Crystal  Space group  Case  Functional  d(Ti–Al) of the most stretched bond at tensile strain ε = 0% [Å]  d(Ti–Al) of the most stretched bond at tensile strain ε = 1% [Å]  d(Ti–Al) of the most stretched bond at tensile strain ε = 2.5% [Å]  d(Ti–Al) of the most stretched bond at tensile strain ε = 5% [Å]  d(Ti–Al) of the most stretched bond at tensile strain ε = 7.5% [Å]  d(Ti–Al) of the most stretched bond at tensile strain ε = 10% [Å]
Ti2AlN  P63/mmc, #194  Mn+1AXn (MAX) phase, pulled along [0001], remaining stress components fully relaxed  r²SCAN  2.822  2.841  2.870  2.920  2.975  3.033